Simulation summary

When Mg₂ZnCd₅O₈ (space group Pm, No. 6) is calculated with PBEsol, the energy of mixing from MgZn3O4 and MgCd3O4 in the Pm structure is 6.857 meV/atom.